Simulation summary

rev-vdW-DF2 predicts that the reaction AlH3(N(CH3)3)* → AlH3* + N(CH3)3* on Ru(0001) carrying 9.8 preadsorbed O per nm² (cell cross-section 1.02 nm^2) (remark: the barrier may be too high, as the path starts above the reactants' lowest state) has a length of the breaking Al-N bond in the transition state of 3.16 Å, an absolute value of the transition-state imaginary frequency, frozen slab of 93 cm⁻¹, a q_Bader(ads) at the TS of 0.74 e and a ZPE difference between transition state and initial state of -0.07 eV.
hybrid DFT (HSE06) predicts that a Ce substitutional on Hf (CeHf) in ordered Hf0.5Zr0.5O2 (#65) (remark: not checked against measurements) has a spectral width of the emission at room temperature (h⁺ capture, initial q = -1) of 0.74 eV.
PBE0-D3(BJ)/SMD//B3LYP-D4 gives the aqueous cleavage of the Mo-N bond of MoO2(OH)-NHMoO2OH (a cluster model of the oxidised surface of a nitride of Mo) by HF with H3O⁺ (3 further explicit waters, etchant at 1 mol/L, its parts already together, a path on which the metal first binds the new group) (remark: this method missed its lab check; the metal has fewer neighbors than in many solids, so may react far more easily than its film; the metal may hold too few waters; ωB97M-V's barriers on metals are below measured ones; forms with a further bridge, which can be much lower, were left out) a Gibbs energy of activation at 25 °C taken as the largest increase from the reactants or any preceding minimum of 28.8 kJ/mol and a log10 of the pseudo-first-order Eyring rate constant per bond in s⁻¹ at 25 °C and 1 mol/L preassociated etchant of 7.8.
DFT (r2SCAN) predicts that an In atom (neighbours O at 2.07, 2.14, 2.15, 2.15 and 2.19 Å; nearest metal Zn at 3.02 Å; 2.54 Å from the defect) at an O vacancy (charge +2; the missing O was bonded to 2 In and 1 Zn; nearest metals Zn at 2.1 Å, In at 2.5 Å, In at 2.5 Å, Zn at 2.6 Å and In at 3.4 Å) in amorphous In-Zn-O with In:Zn = 5:1 (remark: such values missed their lab check, which had only other elements; a learned potential made the glass) has a quadrupole coupling constant C_Q of ¹¹⁵In of -246 MHz and a η (EFG) of 0.57.